{"compound": "Cu", "space_group": "No. 225", "system": "Zn_Cu-C_i pair, 108-site supercell, 3.14 Å apart, sharing 3 host neighbours, C beside 6 Cu", "method": "RPBE on rescaled r2SCAN geometries", "remark": "not checked against measurements", "E_b (positive if bound) [eV]": 0.012}